compound  symmetry  functional  shear modulus G [GPa]  Young's modulus E [GPa]  Poisson's ratio σ  mass per unit volume [g/cm³]  hydrostatic bulk modulus [GPa]  universal anisotropy factor A_U
TbS2  P4/nmm  r2SCAN meta-GGA  48.4  125  0.29  6.21  98.7  0.32